rev-vdW-DF2 predicts that the reaction HCOOH* → CHOH* + O* on Mo(110) (remark: this method missed its lab check) has an activation barrier from the adsorbed reactant of 0.38 eV and an energy of the transition state relative to the gas-phase reactant of -1.31 eV.